DFT results

When A15 Cr3Pt is calculated with hybrid DFT (HSE06), the density of states within about 0.4 eV of the Fermi energy is 1.069 states/eV per atom.

We ran hybrid DFT (HSE06) on a V_{N}× center in TaMo2N3 (P-31m) (36-atom cell) (remark: doubtful: the average over energy may be far from the value at the Fermi level itself, and can even change the other way) and found that its density of states within about 0.4 eV of the Fermi energy is 0.322 states/eV per atom.

We ran GAM on a Li_{Zn} center in TiZnIn2 (P4/mmm) (1 in 8) and found that its density of states within about 0.4 eV of the Fermi energy is 0.444 states/eV per atom.

When a Ge_{Ga} center in FeCo5Ga2 (I4/mmm) (1 in 8) is calculated with r2SCAN+rVV10, the density of states within about 0.4 eV of the Fermi energy is 0.565 states/eV per atom, the spin polarization near the Fermi level is -42.60 %, the total magnetization of the cell is 43.24 μ_B and the maximum spin magnetic moment on a single atom is 3.083 μ_B.

We ran DFT (r2SCAN) on N substituting for O (site 3 of 3) in Ru2O5 (C2/c) (1 in 20) and found that its density of states within about 0.4 eV of the Fermi energy is 0.589 states/eV per atom.

We ran DFT-PBEsol on V2Sn3Te10 (C2/m) and found that its density of states within about 0.4 eV of the Fermi energy is 0.666 states/eV per atom, its spin polarization near the Fermi level is 17.17 % and its maximum spin magnetic moment on a single atom is 0.938 μ_B.

We ran DFT (LDA) on Sc4SiS3 (I4/mmm) and found that its density of states within about 0.4 eV of the Fermi energy is 0.382 states/eV per atom.

When an As_{Si} center in CoNi3Si8 (Fmmm) (1 in 16) is calculated with DFT (r2SCAN), the density of states within about 0.4 eV of the Fermi energy is 0.200 states/eV per atom.

We ran hybrid DFT (HSE06) on NbW3Co4Ge4 (Pm) and found that its density of states within about 0.4 eV of the Fermi energy is 0.373 states/eV per atom.

When shandite-type Rh3In2S2 is calculated with rev-vdW-DF2, the density of states within about 0.4 eV of the Fermi energy is 0.465 states/eV per atom.

When a P_{S} center in CrNi3S4 (P-43m) (1 in 16) is calculated with DFT-PBEsol, the density of states within about 0.4 eV of the Fermi energy is 0.741 states/eV per atom, the total magnetization of the cell is 0.000 μ_B and the maximum spin magnetic moment on a single atom is 0.000 μ_B.

We ran OFR2 on a Se_{S} center (site 2 of 6) in ordered HfS1.2Te0.8 (P3m1) (1 in 18) (remark: doubtful: the average over energy may be far from the value at the Fermi level itself, and can even change the other way) and found that its density of states within about 0.4 eV of the Fermi energy is 0.238 states/eV per atom.

When a N_{i}× center in ordered Ba0.5Ca0.5 (R-3m) (32-atom cell) is calculated with SG4, the density of states within about 0.4 eV of the Fermi energy is 1.448 states/eV per atom.

We ran DFT (r2SCAN) on a P_{Se} center in MoCu3Se4 (P-43m) (1 in 16) and found that its density of states within about 0.4 eV of the Fermi energy is 0.623 states/eV per atom.

We ran HSE12 on a neutral Te vacancy (site 2 of 2) in Rh2Te (P31m) (27-atom cell) and found that its density of states within about 0.4 eV of the Fermi energy is 0.473 states/eV per atom.

We ran DFT (LDA) on a Ru_{Fe} center (8-fold site) in Fe5Si3 (P63/mcm) (1 in 20) and found that its density of states within about 0.4 eV of the Fermi energy is 0.990 states/eV per atom, its spin polarization near the Fermi level is -35.30 %, its total magnetization of the cell is 28.71 μ_B and its maximum spin magnetic moment on a single atom is 1.755 μ_B.